Simulation summary

With r2SCAN meta-GGA, we obtain for Tl3IO6 (R3, #146) an average volume per atom of 18.6 Å³/atom.
Calculations on barium monoxide (P6_3/mmc, #194) (wavelength: 248, thickness: 2000, diameter: 80, bias: 5, gap: HSE06, bands: semilocal) with a photodiode's simulation (drift-diffusion, with HSE06's gap and AMSET on r²SCAN's bands) yield a photodetector bandwidth of 3.01 GHz, a QE at 248 nm of 100 %, a bandwidth-efficiency product of 3.01 GHz and a saturation photocurrent density of 422.0 A/cm².
Calculations on Ca2Nb2O7 (Cc) with r2SCAN meta-GGA yield an incompressibility of 144 GPa.
With r2SCAN meta-GGA, we obtain for Na7Sr8Mg9 (P-3m1, #164) an E_form of -0.04 eV/atom.
With r2SCAN meta-GGA, we obtain for PtGe2O6 (P-31m) (temperature: 300) a κL along the highest-κ direction at 300 K (r2SCAN, BTE) of 51.31 W/(m·K), a directionally averaged lattice thermal conductivity κl at 300 K for a monoisotopic composition (Peierls–Boltzmann equation, r2SCAN) of 51.35 W/(m·K), a four-phonon scattering rate of heat-carrying phonons normalized to their total rate at 300 K (Boltzmann equation, r2SCAN functional) of 1.6 %, a thermal-conductivity-weighted median phonon mean free path at 300 K from r2SCAN BTE calculations of 145.8 nm, a phononic thermal conductivity κph parallel to the crystallographic a axis at 300 K from the BTE at the r2SCAN level of 48.84 W/(m·K) and a phonon thermal conductivity along b at 300 K from r²SCAN Boltzmann transport calculations of 48.84 W/(m·K).
With Boltzmann equation in r²SCAN, we obtain for Cs5TlSc2(BO3)4 (P1) (temperature: 300) a mean phonon thermal conductivity at 300 K calculated with the r2SCAN functional of 0.52 W/(m·K), a lowest principal lattice thermal conductivity at 300 K from the phonon Boltzmann equation with r2SCAN force constants of 0.39 W/(m·K), a highest-to-lowest directional ratio of lattice thermal conductivity κl at 300 K obtained by solving the BTE with r2SCAN force constants of 1.52, a r2SCAN BTE mode-averaged phonon linewidth normalized by frequency at 300 K of 7.08 % and a Wigner coherence term as a fraction of the total lattice thermal conductivity at 300 K (r2SCAN, Boltzmann transport) of 47.31 %.
With r2SCAN meta-GGA, we obtain for Lu2Hf5N8 (I4/mmm, #139) an optical transmission window width above the lowest-energy plasmon of 0.68 eV, a width of the energy window where the principal components of Re ε differ in sign of 0.17 eV, a chroma in the L*a*b* color space of 25, a perceptual lightness L* of 41, an a* value of 1 and a b* value of -25.
With r2SCAN meta-GGA, we obtain for a (0001)-oriented surface of BaAg2 (P6/mmm, #191) a surface energy γ of 0.69 J/m2.